compound  symmetry  case  functional  remark  result
Fe<sub>4</sub>PdSc<sub>5</sub>  P4/mmm, tetragonal  -  MACE-MPA-0 (machine-learned potential)  doubtful: it relaxed to a cell whose proportions differ from the given one's by over 8%; without LO-TO splitting  ω<sub>max</sub>(Γ) 223 1/cm
Pt<sub>2</sub>Se<sub>6</sub>Zr  C2/m, monoclinic  -1.2% biaxial strain in the (001) plane  rev-vdW-DF2  -  elastic strain energy 1.582 meV per atom; mean biaxial stress (tension positive) -0.920 GPa
La<sub>8</sub>O<sub>8</sub>STe<sub>3</sub>  P4/mmm, tetragonal  -  PBEsol  -  electron effective mass m* 0.61 mₑ
Mg<sub>2</sub>Pb<sub>3</sub>S<sub>3</sub>Se<sub>2</sub>  Imm2, orthorhombic  +1% biaxial strain in the (001) plane  r2SCAN  -  theoretical minimum direct band gap 1.219 eV